Calculated properties

| Formula | Symmetry | Case | Theory | Remark | Result |
|---|---|---|---|---|---|
| In2ZnAg | Amm2, No. 38 | - | optB88-vdW | doubtful: it includes the strain energy of another functional's geometry | formation energy 0.0 eV/atom |
| In2AgAuPd | P3m1, No. 156 | - | MACE-MPA-0 (machine-learned potential) | - | elastic constant C11 94.54 GPa; elastic constant C12 76.83 GPa; elastic constant C13 49.06 GPa; elastic constant C33 137.7 GPa; elastic constant C44 18.56 GPa |
| La2AgAuIn2Ga4 | C2 | +0.8% biaxial strain in the (001) plane | PET-OMat-S (machine-learned potential) | - | V/N 23 A^3/atom |
| LuAs2O4Cl | P4/mmm, No. 123 | - | HSE06 | - | formation energy -1.7 eV/atom |